DFT results

PBE+D3 gives the (11-20) surface of In4GaP2As3 (R3m) (6.3 Å film) (remark: doubtful: it includes the strain energy of another functional's geometry) a surface energy of 0.66 J m-2.

Measurements on SiO2 (amorphous) find a mean surface energy of 0.259 J/m² (296 K, surface enthalpy, dried precipitated silica gel, heat of solution calorimetry). PBE predicts that the (110) surface of SiO2 (I-4) (18.8 Å film) has a surface energy of 1.58 J m-2.

PET-OMAD-S (machine-learned potential) predicts that the (001) surface of lithium nickel dioxide (LiNiO<sub>2</sub>) (I4<sub>1</sub>/amd, No. 141) (t<sub>film</sub> = 6.3 Å) has a surface energy of 1.39 J m-2.

As measured, Bi (phase not stated) has a mean surface energy of 0.5 J/m² (513 K). PET-OMat-S (machine-learned potential) gives the (11-20) surface of rhombohedral elemental bismuth (R-3m, No. 166) (t<sub>film</sub> = 9.2 Å) a surface energy of 0.33 J m-2.

PET-MAD-S 1.6+D3(BJ) (machine-learned potential) predicts that the (100) surface of BaFPZn (P4/nmm, No. 129) (t<sub>film</sub> = 8.3 Å) has a surface energy of 0.87 J m-2.

PET-OMAD-S (machine-learned potential) predicts that the (10-11) surface of S<sub>2</sub>Sb<sub>2</sub>SnTe<sub>2</sub> (R-3m, No. 166) (t<sub>film</sub> = 10.6 Å) has a surface energy of 0.21 J m-2.

r2SCAN gives the (010) surface of CoGeNiSi (Pmc2<sub>1</sub>, No. 26) (t<sub>film</sub> = 5.9 Å) (remark: doubtful: it includes the strain energy of another functional's geometry) a surface energy of 2.15 J m-2.

SCAN predicts that the (11-20) surface of K<sub>2</sub>PtSi<sub>2</sub> (P-3m1, No. 164) (t<sub>film</sub> = 8.6 Å) (remark: doubtful: it includes the strain energy of another functional's geometry) has a surface energy of 0.21 J m-2.

PBEsol gives the (010) surface of ordered Sn<sub>0.5</sub>Ge<sub>0.5</sub>Te (Cm, No. 8) (t<sub>film</sub> = 6.4 Å) a surface energy of 0.43 J m-2.

PBEsol gives the (010) surface of HfPdSi (Pnma, No. 62) (t<sub>film</sub> = 3.9 Å) a surface energy of 2.23 J m-2.

EAM (force field) gives the (110) surface of L10 NiPd (P4/mmm, No. 123) (t<sub>film</sub> = 9.6 Å) a surface energy of 1.64 J m-2.

PBEsol gives the (001) surface of HfSiO4 (P21/c) (7.5 Å film) (remark: doubtful: it includes the strain energy of another functional's geometry) a surface energy of 1.27 J m-2.

As measured, the (001) surface of NaCl (Fm-3m) has a surface energy of 0.3 J/m² ((001) face, extrapolated to 0 K, cleavage or contact angle). PBEsol predicts that the (001) surface of rock-salt NaCl (Fm-3m) (8.4 Å film) has a surface energy of 0.17 J m-2.

r2SCAN predicts that the (010) surface of Co<sub>2</sub>NiSi<sub>2</sub>V (P2<sub>1</sub>/m, No. 11) (t<sub>film</sub> = 5.3 Å) (remark: doubtful: it includes the strain energy of another functional's geometry) has a surface energy of 2.61 J m-2.

When Pd (fcc, Fm-3m) is measured, the mean surface energy is 2.1 J/m². LDA (VWN) gives the (111) surface of fcc palladium (t<sub>film</sub> = 17.9 Å) (remark: doubtful: it includes the strain energy of another functional's geometry) a surface energy of 1.88 J m-2.

PBE predicts that the (001) surface of Ge<sub>2</sub>MoSi<sub>4</sub>W<sub>2</sub> (C2, No. 5) (t<sub>film</sub> = 20.1 Å) has a surface energy of 1.44 J m-2.

PBEsol gives the (11-20) surface of SrAlGe (P-6m2) (12.9 Å film) a surface energy of 0.90 J m-2.

PET-OMAD-S (machine-learned potential) predicts that the (11-20) surface of VMoN2 (P-6m2) (4.2 Å film) has a surface energy of 2.23 J m-2.

PBEsol gives the (11-20) surface of aluminum trihydride (AlH<sub>3</sub>) (R-3c, No. 167) (t<sub>film</sub> = 11.0 Å) a surface energy of 0.71 J m-2.

PBEsol gives the (0001) surface of carbon dioxide (CO<sub>2</sub>) (P3<sub>2</sub>21, No. 154) (t<sub>film</sub> = 4.6 Å) a surface energy of -0.73 J m-2.

SevenNet-0 (machine-learned potential) gives the (11-20) surface of Ag<sub>2</sub>BaS<sub>2</sub> (P-3m1, No. 164) (t<sub>film</sub> = 8.8 Å) a surface energy of 0.38 J m-2.

When TaC (phase not stated) is measured, the mean surface energy is 1.29 J/m² (1373 K). RPBE gives the (110) surface of rock-salt tantalum(IV) carbide (Fm-3m, No. 225) (t<sub>film</sub> = 6.3 Å) (remark: doubtful: it includes the strain energy of another functional's geometry) a surface energy of 3.01 J m-2.

PBE gives the (11-20) surface of Si2CGe (P3m1) (5.1 Å film) (remark: doubtful: it includes the strain energy of another functional's geometry) a surface energy of 0.54 J m-2.

r2SCAN predicts that the (11-20) surface of Pb<sub>5</sub>S<sub>3</sub>SeTe (R3m, No. 160) (t<sub>film</sub> = 8.6 Å) (remark: doubtful: it includes the strain energy of another functional's geometry) has a surface energy of 0.26 J m-2.

PBEsol gives the (110) surface of TiTaSi4 (F222) (6.2 Å film) a surface energy of 2.75 J m-2.

Experiment gives MgO (Fm-3m) a surface energy of 1.2 J/m² (experimental). RPBE gives the (10-10) surface of h-magnesium monoxide (t<sub>film</sub> = 9.1 Å) (remark: doubtful: it includes the strain energy of another functional's geometry) a surface energy of 0.94 J m-2.

MACE-MPA-0 (machine-learned potential) predicts that the (10-10) surface of C14 Be<sub>2</sub>Cr (t<sub>film</sub> = 7.3 Å) has a surface energy of 2.73 J m-2.

revPBE predicts that the (11-20) surface of MgSnAs2 (R3m) (8.6 Å film) (remark: doubtful: it includes the strain energy of another functional's geometry) has a surface energy of 0.41 J m-2.

SevenNet-0 (machine-learned potential) gives the (001) surface of lithium metaniobate (LiNbO<sub>3</sub>) (C2/c, No. 15) (t<sub>film</sub> = 19.6 Å) a surface energy of 1.68 J m-2.

PBEsol gives the (11-20) surface of ordered PbS<sub>0.5</sub>Se<sub>0.5</sub> (R-3m, No. 166) (t<sub>film</sub> = 6.5 Å) (remark: doubtful: it includes the strain energy of another functional's geometry) a surface energy of 0.71 J m-2.

MACE-MPA-0 (machine-learned potential) gives the (0001) surface of GdCl3 (P63/m) (4.1 Å film) a surface energy of 0.00 J m-2.

PBEsol gives the (010) surface of AlBN2 (Cm) (6.7 Å film) a surface energy of 2.15 J m-2.